According to r2SCAN+U, orthorhombic Ti4Sr4O11 (Pmm2) has a Sr 4d partial density of states at the Fermi level per eV per Sr atom of 0.053, a Ti 3d partial density of states at the Fermi level per eV per Ti atom of 0.84 and an O 2p partial density of states at the Fermi level per eV per O atom of 0.026.
According to DFT (r2SCAN), monoclinic Sn6Mg5Ca (C2/m) has a Ca 3d partial density of states at the Fermi level per eV per Ca atom of 0.24, a Sn 5s partial density of states at the Fermi level per eV per Sn atom of 0.052 and a Sn 5p partial density of states at the Fermi level per eV per Sn atom of 0.33.